Calculated properties

Crystal & Symmetry & Functional & Result \\
\hline
GeS$_{2}$F$_{12}$ & Pnnm & r²SCAN+rVV10 & computed minimum direct energy gap 5.89 eV \\
CaNiGeSi$_{2}$ & I4mm & DFT (r2SCAN) & minimum nickel–silicon bond distance d$_{min}$ 2.27 Å; minimum nickel–germanium bond distance d$_{min}$ 2.34 Å; minimum calcium–germanium bond distance d$_{min}$ 3.02 Å \\
CoRh$_{5}$Pt$_{6}$ & Immm & DFT (r2SCAN) & magnetic moment on the cobalt atom 2.31 μB \\
NaLuS$_{2}$ & R-3m & DFT (r2SCAN) & m*$_{DOS}$ (electrons) 1.4 mₑ; CB effective density of states at 300 K 4.1e+19 cm^-3; energy distance from the lowest conduction band to the next 2.74 eV; effective hole mass 0.84 mₑ; density-of-states mass m$_{d}$* for holes 1.8 mₑ; effective density of states in the valence band at 300 K 5.8e+19 cm^-3 \\